optB86b-vdW predicts that RuSi2 in #139 (cell parameters taken from RuAl2) has a density of electronic states g(E) within roughly 0.2 eV on either side of the Fermi level of 0.781 states/eV per atom and a mean magnitude of the group velocity on the Fermi surface of 4.446 10⁵ m/s.